PBEsol gives CoAgPtNiAl4 (Pmmm) a volume of 13.2 Å³ per atom.

r²SCAN predicts that K2LiScBr6 (P4/mbm) has a volume of 30.3 Å³ per atom.

PET-OMat-S (machine-learned potential) predicts that TaCo6Ge5 (Cmmm) has a wavenumber of the lowest-lying optical phonon at the Brillouin zone centre (negative if imaginary) of -58.85 1/cm.

PBEsol predicts that BiAs₃Se₆ (P2₁/m, #11) has a calculated minimum direct band gap of 0.717 eV.

PBEsol predicts that ScPtAgAl (F4̄3m, #216) (lattice parameters set to ScPtCuAl values) has an incompressibility of 200 GPa.

PBEsol+SOC gives Ba2AgNiSb2 (P-6m2) a DOS within ~0.2 eV of EF of 0.629 states/eV per atom, a largest on-site spin moment of 0.184 μB and a largest absolute orbital contribution to an atom's magnetic moment of 0.033 μB.

LDA gives CTe₁₄ (R3̄m, #166) a hole effective mass (harmonic mean over directions) of 0.953 mₑ.

PET-OMAD-S (machine-learned potential) predicts that SrCu (P6₃/mmc, #194) has a volume of 29.9 Å³ per atom.

PBEsol+D3 predicts that Cs2CdPb (Cmcm) has a calculated bandgap energy of 0.22 eV.

rVV10+SOC predicts that RuF₂Cl₂ (Cmmm, #65) (remark: not the ground state) has a me* of 2.27 mₑ.

PET-OMAD-S (machine-learned potential) gives LaPdSn₄ (Cmcm, #63) an isotropic shear modulus μ (Hill approximation) of 25.38 GPa, a polycrystalline Young's modulus (Hill) of 67.68 GPa, a VRH Poisson's ratio of 0.333, a longitudinal sound velocity vl (polycrystalline) of 3.548 km s⁻¹, a transverse elastic wave velocity in the polycrystal of 1.774 km s⁻¹ and a θD from elastic constants of 203.4 K.

PBEsol gives Fe₃Mn₂Ni₅ (P3m1, #156) (remark: doubtful) a ρ_calc of 9.159 g/cm3, a mean nearest-neighbour (NN) spacing of 2.418 Å, a lattice constant a of 2.451 Å, a cell length c of 19.89 Å and a mean distance d_avg of the 12 nearest atoms from the Mn site of 2.425 Å.

r²SCAN gives Au₉Li (Pmmm, #47) (remark: without LO-TO splitting) a highest optical phonon frequency at Γ of 309 1/cm.

r2SCAN+D3(BJ) predicts that TaNb2MoS8 (Pmm2) has a first-shell S bond distance (max.) of 2.477 Å.

PET-MAD-S 1.6 (machine-learned potential) predicts that BAl₃N₂P₂ (P3m1, #156) has a volume of 14.2 Å³ per atom.

PET-OMat-S+D3(BJ) (machine-learned potential) predicts that C₁₁H₂₄Cl₆Ga₂Te₂ (P1̄, #2) has a volume of 12.9 Å³ per atom.